- Rh thermal ALD process [RhCl(CO)2]2/SiH4 on Rh(111), doses: 10 Pa for 2 s then 100 Pa for 10 s, with 5 s purges: a mean-field microkinetic model on r²SCAN+rVV10//rev-vdW-DF2 (worse than guessing on published processes) (remark: this model missed its lab check; the model has no sink for the precursor's carbon, so any that stays limits growth; some by-products' volatility is assumed; the slab's lower magnetic state isn't used; no growth of Rh, with solid RhSi favoured; that may be false, as this functional puts deposition too far uphill) net Rh growth per cycle (100 °C) 0.12 atoms/nm²